{"formula": "3C-gallium monophosphide", "case": "H at the P position, neutral, H relaxed off the site, like an interstitial beside a vacancy", "xc": "HSE06 (partly with r2SCAN force constants) + T-matrix", "remark": "not checked against measurements", "lowest-lying phonon scattering resonance frequency, phase-shift derived, sharp or broad [THz]": 2.2}
{"formula": "amorphous In-Ga-Zn-O (In:Ga:Zn = 1:4:1)", "case": "O atom (bonded to 1 In, 1 Ga and 2 Zn; 3.26 Å from the defect) at an O vacancy (charge 0; the missing O was bonded to 3 Ga; nearest metals Ga at 1.2 Å, Ga at 1.7 Å, Ga at 3.0 Å, Zn at 3.1 Å and Ga at 3.5 Å)", "xc": "LAK on r2SCAN geometries", "remark": "such values missed their lab check; a learned potential made the glass", "¹⁷O quadrupole coupling constant (C_Q) [MHz]": 3.79}
{"formula": "Cu diffusion along the Σ5 (001) twist GB in fcc Ir", "xc": "RPBE", "remark": "the same calculation in r2SCAN missed its lab check", "activation energy Q for diffusion parallel to [310], incl. any defect formation [eV]": 2.20, "activation energy Q for diffusion parallel to [-130], incl. any defect formation [eV]": 2.22, "change in diffusion activation energy from bulk to boundary (direction of lowest activation energy) [eV]": -1.61, "activation energy of the triple product sδD_gb minus that of bulk diffusion (easiest direction) [eV]": -1.86}
{"formula": "amorphous Al2O3 film on amorphous InGaZn4O7", "case": "O atom (bonded to 3 Al at 1.73 to 1.86 Å; 2.7 Å from the defect's centre; 4.4 Å into the amorphous Al2O3 from the interface) at an O vacancy with added H (charge +3; 2.6 Å into the amorphous Al2O3 from the interface) in a stack", "xc": "HSE06 ΔSCF", "remark": "atoms' shifts narrowly missed their lab check; one small model of the interface; includes a wider rearrangement of the stack; atoms move off their sites; the passivant doesn't stay bonded at the defect", "O 1s core-level shift with respect to the mean binding energy in the interior of a-Al2O3 without the defect [eV]": 1.08}
{"formula": "decomposition of adsorbed CHCCHCHCHC to adsorbed CCHCHCHC and adsorbed CH on the Pt(111) surface", "xc": "RPBE//rev-vdW-DF2", "E_TS − E_IS, with the adsorbed reactant as initial state [eV]": 1.20}
{"formula": "alpha-Al2O3", "sg": "R-3c", "case": "Cl on O's site next to Hf on Al's site, in its lowest form at each charge", "xc": "DD-r2SCAN", "remark": "the pair may not be bound; not checked against measurements", "defect relaxation volume in charge state +2 at E_F = E_VBM [Å3]": 21.1, "relaxation volume in charge state +2 with the Fermi level at the conduction band minimum [Å3]": 37.2, "formation energy shift per percent of tensile biaxial (001) strain, q = +2, at E_F = E_V [meV/%]": -456, "strain derivative of the defect formation energy for uniaxial stress along [100] (tensile strain positive), charge state +2, E_F at the VBM, minimum over defect orientations [meV/%]": -199, "maximum strain derivative of the defect formation energy over orientations, uniaxial tension along [100], charge state +2, Fermi level at the VBM [meV/%]": -140}
{"formula": "m-zirconium(IV) oxide", "case": "Bi at the Zr position, net spin 0 μB at charge +1 and 1 μB at charge 0", "xc": "HSE06 + one-dimensional multiphonon theory", "remark": "one charge is never the lowest (negative U); the host also self-traps holes; other routes probably dominate; depends on where the coupling is taken; such values missed their lab check badly, and real capture can be far faster", "σ_p(T = 300 K) for direct multiphonon capture of a hole at a defect of charge 0 [cm²]": 6.7e-20, "σ_p(T = 150 K) for direct multiphonon capture of a hole at a defect of charge 0 [cm²]": 4.6e-20, "σ_p(T = 450 K) for direct multiphonon capture of a hole at a defect of charge 0 [cm²]": 1.4e-19, "hole capture coefficient C_p at 300 K by direct multiphonon capture, initial charge state 0 [cm³/s]": 4.3e-13, "E_a of the hole-capture cross-section σ_p(T) around 300 K (initial charge state q = 0) [eV]": 0.04}
{"formula": "gaseous AlC12H25N2 in the saturated vapor over solid Al2(C8H15N2)2(Et)4 (C8H15N2 has SMILES CCC(C)N=C1CCC[N-]1)", "case": "molecular crystal, space group P21/c, 2 formula units per primitive cell", "xc": "rev-vdW-DF2", "remark": "this method missed its lab check on differences between like compounds; melting and decomposition are ignored; this method overstates metal-organics' vapor pressures, on average over tenfold; this functional's sublimation energies depend on the pseudopotentials", "mole fraction in the saturated vapor at a total pressure of 1 Torr": 1}
{"formula": "amorphous In-Ga oxide (In:Ga = 1:1)", "case": "O atom (bonded to 2 In and 1 Ga; 2.61 Å from the defect) at interstitial H (charge +1; as a hydroxyl; nearest metals Ga at 2.4 Å, In at 2.6 Å, In at 2.6 Å, In at 2.7 Å and In at 2.9 Å)", "xc": "HSE06 on r2SCAN geometries", "remark": "such values missed their lab check; a learned potential made the glass", "¹⁷O quadrupole coupling constant (C_Q) [MHz]": 5.26}
{"formula": "amorphous In-Ga-Zn oxide (In:Ga:Zn = 3:2:1)", "case": "O atom (bonded to 3 In and 1 Ga at 1.98 to 2.32 Å), defect-free, quenched sample 7", "xc": "LAK on r2SCAN geometries", "remark": "such values missed their lab check; a learned potential made the glass; the sign means little, as η is near 1", "¹⁷O quadrupole coupling constant (C_Q) [MHz]": -2.35}
{"formula": "quartz-type germanium(IV) oxide", "case": "Pt_i diffusion, path: the lowest for long-range travel along one line, charge 0", "xc": "DFT-HSE06", "remark": "a rival form or path lies close; not checked against measurements", "migration volume (positive if pressure raises the barrier) [Å3]": 0.7, "biaxial strain sensitivity of the activation energy for migration, (001) plane, tension positive [meV/%]": -31, "lowest (signed) strain coefficient of the migration energy among orientations, under uniaxial tension along [100] [meV/%]": -20, "maximum strain derivative of the migration barrier over orientations, uniaxial stress along [100] (tensile strain positive) [meV/%]": 4}
{"formula": "SiH3 adsorbate on RuSi(110) in the CsCl structure, terminated by both Ru and Si, carrying 14.4 preadsorbed Si per nm²", "case": "0.97 nm² cell", "xc": "rev-vdW-DF2", "remark": "this method missed its lab check on clean surfaces; the surface itself rearranges", "formation energy relative to SiH4(g) and H2(g) [eV]": -0.44, "coverage-induced change in adsorption energy from the clean surface (positive if weaker) [eV]": 0.90}